First-principles data

compound  case  functional  remark  energy of the transition state relative to the gas-phase reactant [eV]
the reaction Ta(CH3)3Cl2* → Ta(CH3)3Cl* + Cl* on Al-terminated Al3Ta(110) precovered with 7.2 CH3 per nm²  1.4 nm² cell  RPBE//rev-vdW-DF2  the layer has a lower arrangement that the search missed; only an estimate, as no saddle converged  3.13